Calculated properties

An isolated sheet of Hf$_2$SSe$_2$Te was studied in HSEsol (remark: doubtful: the step to a band edge, which was taken from another method's bands, may not hold here), where its calculated band gap equals 0.51 eV.
Within PET-MAD-S 1.6 (machine-learned potential), Al$_2$GaScN$_4$ (space group P3m1, no. 156) ((0001) in-plane biaxial strain of +1.5%, no out-of-plane cell relaxation) is found to have an energy relative to the unstrained cell of 7.013 meV/atom and a mean in-plane stress, positive in tension of 6.243 GPa.
An isolated sheet of SnPbS$_2$ (+1.5% in-plane biaxial strain) was studied in HSE06@PBE, where its calculated band gap equals 2.04 eV.
Mn$_2$Cu$_3$LiF$_{12}$ (space group Cmmm, no. 65) was studied in PBE+U, where its energy of formation equals -2.37 eV per atom.
Within HSE06@PBE, MgLiRbF$_4$ (space group P4/mmm, no. 123) (under 2 GPa) is found to have a calculated band gap of 7.94 eV.
hexagonal InGaO3 (space group P63/mmc) (-1% biaxial strain in the (0001) plane) was studied in PET-OMAD-S (machine-learned potential), where its energy relative to the unstrained cell equals 2.295 meV/atom and its mean in-plane stress, positive in tension equals -3.243 GPa.
Ta$_3$WSi$_2$Ge$_2$ (space group Pm, no. 6) was studied in DFT (r2SCAN), where its energy of formation equals -0.10 eV per atom.
Within DFT (LDA), YRh3C (space group Pm-3m) (+1.5% uniaxial strain along [111]) is found to have an energy relative to the unstrained cell of 2.288 meV/atom and a uniaxial stress, positive in tension of 3.568 GPa.